r2SCAN+rVV10 gives bismuth at the tin position in Hf6 Mn1 Sn2 (P-62m) (1 in 6) a density of states within about 0.4 eV of the Fermi level of 0.813 states/eV per atom.
SCAN gives Au1 O2 Rb5 Te1 (P4/mmm) a volume of 33.7 Å³/atom.
LDA predicts that Ga1 Hf1 Rh2 (I4/mmm) has a density of states within about 0.4 eV of the Fermi level of 0.300 states/eV per atom.
BEEF-vdW predicts that titanium at the zirconium position (site 3 of 3) in Ru1 Zr5 (P4/mmm) (1 in 20) has a density of states within about 0.4 eV of the Fermi level of 1.192 states/eV per atom.
CHGNet 0.3.0+D3(BJ) (machine-learned potential) predicts that As8 Ga6 In3 Te1 (R3m) (far pair) has an interaction energy of the pair (negative for attraction) of 0.029 eV.
HSE06 gives the (1 1 0) surface plane of Pt4 Rh4 V1 (I4/mmm) (17.3 Å film) a density of states within about 0.2 eV of the Fermi level of 0.571 states/eV per atom.
PBEsol predicts that the (1 0 0) surface plane of Al1 Fe1 Mn1 (P4/nmm) (4.2 Å film) has a net moment of 1.61 μB/atom.
r2SCAN predicts that a neutral Ca-on-Al antisite in CaCuZnAl (R3m) (32-atom cell) has a mean outward shift of the defect site's first shell of neighbours of 0.090 Å and a largest shift of a host atom of 0.324 Å.